Formula  Case  Theory  Remark  N–Ge interatomic distance (4 closest Ge neighbours) [Å]
diamond-cubic germanium  substitutional N atom, charge state -1  HSE06  from a small supercell, whose images affect the defect strongly  2.13